Computed values

When a nanosheet of ZrSSe (two layers, parallel, Se over Zr) is calculated with PET-MAD-S 1.6+D3(BJ) (machine-learned potential), the bilayer binding energy is 0.328 J/m².

When a sheet of InGaSTe (two layers, parallel, S over Ga) is calculated with PET-OMat-S+D3(BJ) (machine-learned potential), the bilayer binding energy is 0.313 J/m².

We ran PBE+D3 on a nanosheet of CdBr2 (two layers, parallel, Br over a deeper Br) and found that its bilayer binding energy is 0.189 J/m².

We ran PET-OMAD-S+D3(BJ) (machine-learned potential) on a nanosheet of Sb2SSeTe (two layers, turned 180°, Te over Sb) and found that its bilayer binding energy is 0.639 J/m².

When a nanosheet of ZrAsBr (two layers, turned 180°, As over As) is calculated with PET-OMat-S+D3(BJ) (machine-learned potential), the bilayer binding energy is 0.333 J/m².

When a nanosheet of MoSe2 (two layers, turned 180°, Se over Se) is calculated with PBE+D3(BJ), the bilayer binding energy is 0.358 J/m².

When a nanosheet of MoSTe (two layers, parallel, S over Te) is calculated with PET-OMAD-S+D3(BJ) (machine-learned potential), the bilayer binding energy is 0.736 J/m².

When a nanosheet of InS (two layers, parallel, S over S) is calculated with PBE+D3(BJ), the bilayer binding energy is 0.178 J/m².